DFT results

Q: What does PBE+D3(BJ) give for Ga replacing Si in willemite-II trisilicon tetranitride (1 in every 12 substituted)?
A: The net magnetic moment of the simulation cell (spin only) is 1 μB and the largest atomic spin magnetic moment is 0.112 μB.